{"formula": "LuAgH2F2", "sg": "R3m, no. 160", "xc": "r²SCAN+D4", "hole mass (harmonic mean over directions) [m_e]": 0.572}
{"formula": "manganese aluminum boride MAB phase", "xc": "MS2", "magnetic moment [μB/atom]": 0.00}
{"formula": "WMoS2Se2", "sg": "P-6m2", "xc": "PBE+D3(BJ)", "volume [Å³/atom]": 18.5}
{"formula": "ZrTiN2", "sg": "P4/mmm", "xc": "WC", "lowest optical phonon at the zone centre (negative if imaginary) [cm⁻¹]": 226.6}
{"formula": "LuO2", "sg": "P4/nmm, no. 129", "xc": "DFT-PBEsol", "density of states within about 0.2 eV of the Fermi level [states/eV per atom]": 0.329}
{"formula": "TiTaRu2", "sg": "Fm-3m, no. 225", "xc": "MACE-MPA-0 (machine-learned potential)", "shear modulus (Hill average) [GPa]": 58.48, "Young's modulus (Hill average) [GPa]": 161.2, "elastic constant C11 [GPa]": 287.3, "elastic constant C12 [GPa]": 186.7, "elastic constant C44 [GPa]": 64.67, "Poisson's ratio (Hill average)": 0.378}
{"formula": "WMo3SSe7", "case": "nanosheet, -1% biaxial strain in its plane", "xc": "LAK", "hole mass (harmonic mean over directions) [m_e]": 0.564, "energy relative to the unstrained cell [meV/atom]": 3.151, "mean in-plane stress, positive in tension [N/m]": -1.495}
{"formula": "CdHg4S5", "sg": "I-4m2", "case": "+3% uniaxial strain along [110]", "xc": "DFT (LDA)", "energy relative to the unstrained cell [meV/atom]": 1.782, "uniaxial stress, positive in tension [GPa]": 0.818}
{"formula": "BaCaMg2Zn2", "sg": "Amm2, no. 38", "case": "-1% biaxial strain in the (100) plane", "xc": "MACE-MPA-0 (machine-learned potential)", "volume [Å³/atom]": 26.1}
{"formula": "carbon (C)", "case": "nanosheet", "xc": "GFN1-xTB (tight binding)", "remark": "without LO-TO splitting", "highest zone-center phonon [cm-1]": 1505}
{"formula": "Heusler LiIrGa2", "case": "-3% biaxial strain in the (001) plane", "xc": "rSCAN", "density of states within about 0.2 eV of the Fermi level [states/eV per atom]": 0.357, "mean Fermi velocity [10⁵ m/s]": 8.396}
{"formula": "PtNiGe", "sg": "P6_3/mmc, no. 194", "xc": "PET-OMat-S (machine-learned potential)", "volume [Å³/atom]": 14.1}
{"formula": "AlGa4BN6", "sg": "P3m1, no. 156", "xc": "DFT (LDA)", "theoretical smallest direct gap [eV]": 2.512}
{"formula": "Mo2SeS3", "case": "sheet", "xc": "HSE06@PBE", "theoretical band gap [eV]": 2.10}
{"formula": "CdSe", "sg": "P3121", "experiment": "CdSe (phase not stated): band gap 1.73 eV (bulk (large) crystals)", "xc": "DFT-PBEsol", "theoretical band gap [eV]": 0.22}
{"formula": "Mg2HgIn2Pb", "sg": "Pm, no. 6", "case": "-1% biaxial strain in the (010) plane", "xc": "MACE-MPA-0 (machine-learned potential)", "energy relative to the unstrained cell [meV/atom]": 0.467, "mean in-plane stress, positive in tension [GPa]": -0.293}